DFT results

rhombohedral LaAlO<sub>3</sub> [R-3c], N<sub>O</sub>-V<sub>Al</sub>, most stable configuration of each charge state by HSE06 (remark: rough, as the host's stress is far from linear; not checked against measurements) -> pressure coefficient of the transition level's height above the valence band (+2/+1) -11 meV/GPa, pressure coefficient of the transition level's depth below the conduction band (+2/+1) 2 meV/GPa